Computed values

According to HSE06 hybrid DFT, tetragonal AgAlSiTe<sub>4</sub> [I-4, no. 82] has a calculated band gap of 1.22 eV.

According to DD-r2SCANH with spin-orbit coupling, rhombohedral ClO<sub>3</sub>Rb [R3m, no. 160] has an excess of the smallest direct bandgap over the fundamental bandgap at the DD-r2SCANH level of 0.00 eV.